r²SCAN+D3(BJ) gives CBrAs in R3m a volume of 29.8 Å³/atom. hybrid DFT (HSE06) predicts that Hf3SnO2 in C2/m has a volume of 15.9 Å³/atom. SevenNet-0 (machine-learned potential) gives TiNb2WCo2 in I4mm (+1.5% biaxial strain in the (001) plane) a volume of 15.2 Å³/atom. r²SCAN+rVV10 predicts that Mn2GeCl6 in C2/m has a volume of 23.6 Å³/atom. HISS predicts that PtFePdNi in P2/m has a volume of 14.2 Å³/atom. PET-MAD-S 1.6 (machine-learned potential) gives BaCdSeTe in R3m a volume of 31.9 Å³/atom. r²SCAN+rVV10 predicts that W2CrSe4Te2 in P3m1 (+1.5% biaxial strain in the (0001) plane) has a volume of 23.0 Å³/atom. DFT-PBEsol gives SnZnSSe in R3m a volume of 27.0 Å³/atom.